First-principles data

r2SCAN+SOC predicts that Co$_{6}$GeMn$_{5}$ [#71] has a magnetic anisotropy constant of 0.10 MJ/m³, a magnetic anisotropy energy of 0.0082 meV per magnetic atom, a magnetic anisotropy field of 0.15 T, a magnetic hardness parameter of 0.20 and a bound on the energy product of 192 kJ/m³.
HSE06+SOC gives low-temperature monoclinic BaBiO$_{3}$ [#14] a undoped Seebeck coefficient (300 K) of -354 μV/K.